Calculated properties

- GaN2Ti7 [Fm-3m], P-on-N substitution, 1 out of 8: HSE06 (remark: doubtful: the average over energy may be far from the value at the Fermi level itself, and can even change the other way) density of states within about 0.4 eV of the Fermi level 0.659 states/eV per atom
- Mo2Ir3B5 [Imm2], neutral C interstitial, 50-atom cell: HSE06 density of states within about 0.4 eV of the Fermi level 0.296 states/eV per atom
- Al3Co2Ir [P4/mmm]: PBEsol density of states within about 0.4 eV of the Fermi level 0.381 states/eV per atom, spin polarisation near the Fermi level 8.78 %, largest spin moment on one atom 0.136 μB
- IrLa3Pt [C2/m], Cu-on-Pt substitution, 1 out of 6: r2SCAN density of states within about 0.4 eV of the Fermi level 0.761 states/eV per atom